At the RPBE//r²SCAN+rVV10 level, the reaction Ga(PEt3)* + 3 F* → Ga vacancy + GaF3(PEt3)(g) at a top Ga atom (originally bonded to 5 F) on fivefold site on the (01-12) surface of GaF3 (cell area 2.01 nm²) (remark: not checked against measurements; a state may be metastable) shows an E_des(etch product) of 1.72 eV.